When CF4 adsorbed on Si(111), with one CH3 on each top Si atom (coverage 0.87 per nm², intact) is calculated with HSE06-D3//r²SCAN+rVV10 (remark: not checked against measurements), the E_ads (negative for stable adsorption) is -0.11 eV.